Simulation summary

Calculations on an oxygen self-interstitial (O<sub>i</sub>) in ScZr<sub>3</sub>O (Pm-3m, cubic) with r2SCAN meta-GGA yield a binding energy of one added O atom of 5.66 eV, a volume that one added O atom takes up of 2.5 Å³ and a change of the cell's net moment with one O atom added of 0.00 μB. With r2SCAN meta-GGA, we obtain for Sc<sub>2</sub>In<sub>2</sub>N (R-3m, rhombohedral) a bulk modulus of 91 GPa. With HSE06 hybrid DFT, we obtain for Pb3SnTe4 (Pm-3m) (remark: without spin-orbit coupling) a calculated band gap of 0.36 eV. With r2SCAN+U+rVV10, we obtain for Cs<sub>3</sub>Mn<sub>2</sub>Cl<sub>8</sub> (R-3m, rhombohedral) a volume of 32.0 Å³/atom.